Simulation summary

compound; case; functional; remark; result
bare TiN(100); "tetrakis(dimethylamido)molybdenum adsorbed on a full inhibitor layer of aniline (bound by aniline → C6H6N* + ½ H2; 4.5 per nm²), less one molecule per cell,, 1.78 nm² cell"; r2SCAN+rVV10; -; "minimum N(molecule)–H(inhibitor) distance 2.42 Å; h(Mo) of the precursor above the uppermost heavy atom of the unperturbed layer 1.2 Å; net QTAIM (Bader) charge of the adsorbed species 0.40 e"
bare ruthenium(0001); "(cyclopentadienyl)tris(dimethylamido)hafnium adsorbed on a full inhibitor layer of ethanol (bound by EtOH → C2H5O* + ½ H2; 5.7 per nm²), less one molecule per cell,, A = 1.57 nm² per cell"; r2SCAN+rVV10; -; "minimum N(molecule)–H(inhibitor) distance 2.49 Å; h(Hf) of the precursor above the uppermost heavy atom of the unperturbed layer 3.5 Å; net QTAIM (Bader) charge of the adsorbed species 0.01 e"
a-Ta2O5 slab with 4.7 surface OH per nm²; "tetrakis(dimethylamido)hafnium adsorbed on a full inhibitor layer of butylphosphonic acid (bound by BuPO3H2 + OH* → PC4H10O3* + H2O; 4.7 per nm²), less one molecule per cell,, A = 1.27 nm² per cell"; r2SCAN+rVV10; "one patch of a glass that a learned potential made; the reference layer relaxed to a lower form; the slab has a lower form"; "minimum N(molecule)–H(inhibitor) distance 1.65 Å; h(Hf) of the precursor above the uppermost heavy atom of the unperturbed layer 0.1 Å; net QTAIM (Bader) charge of the adsorbed species 0.11 e"
bare tungsten(110); "tetrakis(dimethylamido)hafnium adsorbed on a full inhibitor layer of (diethylamino)trimethylsilane (bound by SiMe3(NEt2) → SiC7H18N* + ½ H2; 2.0 per nm²), A = 1.48 nm² per cell"; r2SCAN+rVV10; -; "minimum N(molecule)–H(inhibitor) distance 2.58 Å; h(Hf) of the precursor above the uppermost heavy atom of the unperturbed layer 2.6 Å; net QTAIM (Bader) charge of the adsorbed species 0.01 e"
a-HfO2 slab with 6.7 surface OH per nm²; "tetrakis(dimethylamido)hafnium adsorbed on a full inhibitor layer of butanethiol (bound by BuSH + OH* → C4H9S* + H2O; 3.3 per nm²), A = 1.19 nm² per cell"; r2SCAN+rVV10; one patch of a glass that a learned potential made; "minimum N(molecule)–H(inhibitor) distance 2.56 Å; h(Hf) of the precursor above the uppermost heavy atom of the unperturbed layer 1.1 Å; net QTAIM (Bader) charge of the adsorbed species 0.02 e"
amorphous MoO3 with 4.1 OH/nm² (model of the native oxide on Mo); "tetrakis(dimethylamido)hafnium adsorbed on a full inhibitor layer of (dimethylamino)trimethylsilane (bound by SiMe3(NMe2) + H* → SiC3H9* + C2H7N; 2.7 per nm²), A = 1.46 nm² per cell"; r2SCAN+rVV10; one patch of a glass that a learned potential made; "minimum N(molecule)–H(inhibitor) distance 2.40 Å; h(Hf) of the precursor above the uppermost heavy atom of the unperturbed layer 2.0 Å; net QTAIM (Bader) charge of the adsorbed species 0.03 e"